Simulation summary

With r2SCAN+rVV10 with HSE06 band edges, we obtain for CdF2(111) on top of GaP(111)A, lattice match 3 a valence band lineup (film measured from the substrate) of -4.11 eV and a conduction band lineup (film measured from the substrate) of -1.10 eV.
With r2SCAN+rVV10, we obtain for the MgF2(110)/ZnSb(001) interface a separation work of 0.451 J m⁻², a shortest interatomic distance across the interface of 2.19 Å and an interface dipole barrier of 0.189 eV.
Calculations on the TiN(100)/Ti3AlC2(0001) interface with r2SCAN+rVV10 yield a separation work of 2.91 J m⁻², a shortest interatomic distance across the interface of 2.13 Å and a ΔΦ (film relative to the substrate) of -1.93 eV.
With r2SCAN+rVV10, we obtain for the cubic TaN(100)/NaF(100) interface, lattice match 2 (remark: this method failed a lab check: work of separation) a separation work of 0.525 J m⁻².
With DFT-PBEsol, we obtain for Hf2TiHg3B4 (No. 164) a G of 72 GPa and a modulus of elasticity in tension of 186 GPa.
Calculations on SnO(001) on top of trigonal Si3N4(10-10) with r2SCAN+rVV10 with HSE06 band edges yield a valence band lineup (film measured from the substrate) of 1.81 eV and a conduction band lineup (film measured from the substrate) of -4.09 eV.
Calculations on the TiRu(100)/MgSb2O6(100) interface with r2SCAN+rVV10 yield a shortest interatomic distance across the interface of 1.80 Å and an interface dipole barrier of -2.03 eV.
Calculations on Ta(110) on top of MgF2(110) (rutile type) with r2SCAN+rVV10 yield an interfacial spacing d of 2.19 Å.
With r2SCAN with hybrid band edges, we obtain for an a-AlO1.09N0.27/GaN stack (remark: a learned potential made the glass) a valence band discontinuity (hole barrier) of 0.592 eV.
With r2SCAN+rVV10 with HSE06 band edges, we obtain for a bcc W(100) contact to CuAlTe2(001) (remark: this method failed a lab check: a barrier's change between two metals on one substrate) a ΦBn of 1.65 eV and a ΦBp of 0.456 eV.
Calculations on the PbF2(110)/PbBi2S4(001) interface with r2SCAN+rVV10 yield a separation work of 0.496 J m⁻², a shortest interatomic distance across the interface of 2.44 Å and an interface dipole barrier of -1.33 eV.
With r2SCAN+rVV10, we obtain for the Rb2Te(111)/MoSe2(0001) interface a separation work of 0.251 J m⁻², a shortest interatomic distance across the interface of 3.61 Å and an interface dipole barrier of -1.33 eV.